Calculated properties

compound & space group & theory & result \\
\hline
NpCs2O2Cl4 & I4/mmm & r2SCAN+rVV10 shifted to the HSE06 gap & photon energy hν at the 1 per micron onset of direct absorption 4.76 eV; calculated energy difference ΔE (absorption onset minus band gap) 1.21 eV; photon energy hν at the 10 per micron onset of direct absorption 4.81 eV; direct contribution to the absorption coefficient at 589 nm 0.00 per μm; ideal PCE at 0.5 μm absorber thickness (direct transitions only) 0.0 % \\
Tm4Si2O7S3 & I41/amd & DFT-r2SCAN & Tm 5d PDOS per atom integrated over occupied states 1.4; occupied Tm 5d band centre relative to the VBM -4.15 eV; Si 3p PDOS per atom integrated over occupied states 0.9; occupied Si 3p band centre relative to the VBM -6.56 eV; O 2p PDOS per atom integrated over occupied states 5.0; occupied O 2p band centre relative to the VBM -4.93 eV \\
AgBi2TeS3 & R-3m & r2SCAN+rVV10 & imaginary part of the interband dielectric function at 3 eV 16; imaginary part of the interband dielectric function at 5 eV 9.7 \\
Pt3Pd7 & C2/m & DFT-r2SCAN & saturation magnetization 0.28 T; spin polarization ratio at the Fermi level -38 % \\